Computed values

## SnGe₄Si₃ (310) in P-43m
r2SCAN results
surface formation energy: 1.2 J m-2

## Ni₁₁Fe₂O₁₄ (10-4) in P-1
r2SCAN results
surface formation energy: 1.1 J m-2

## Ho₂Pt (110) in I4/mcm
r2SCAN results
surface formation energy: 1.2 J m-2

## Pd₄VMo₇N₆ (0001) in P-6m2
r2SCAN results
surface formation energy: 1.5 J m-2

## Y₃IrPd₃ (4-3-11) in R-3
r2SCAN results
surface formation energy: 1.3 J m-2

## VO(AsO₄) in P2₁/c, (210) slab
r2SCAN+rVV10 results
surface formation energy: 0.8 J m-2

## chalcopyrite BeSiSb2 in I-42d, (110) surface
r2SCAN+rVV10 results
surface formation energy: 1.0 J m-2

## CaGe (101) in P2₁/c
r2SCAN results
surface formation energy: 0.7 J m-2

## CsVO₂Cl₂ (201) in Pnma
r2SCAN+rVV10 results
surface formation energy: 0.2 J m-2

## BiAlTe₂ (10-14) in P-3m1
r2SCAN+rVV10 results
remark: perhaps lowered by a distortion
surface formation energy: 0.2 J m-2

## Mg₁₀Ni₃O₁₆ (111) in Pmmn, spin-unpolarized
r2SCAN results
remark: may be polar
surface formation energy: 1.6 J m-2

## KY₃Te₄ (01-18) in R-3m
r2SCAN+rVV10 results
surface formation energy: 0.4 J m-2

## Cu₂Al₂Te₃Se (110) in C2
r2SCAN+rVV10 results
surface formation energy: 0.6 J m-2

## Mo2COS in Cmcm, (111) surface
r2SCAN results
remark: perhaps lowered by a distortion
surface formation energy: 0.1 J m-2

## Sr3Ga3Ge2TaO14 in P321, (11-21) surface
r2SCAN results
surface formation energy: 1.1 J m-2

## Ac3Co2Ni4B6C3 in I4/mmm, (116) surface, no spin
PBEsol results
surface formation energy: 1.3 J m-2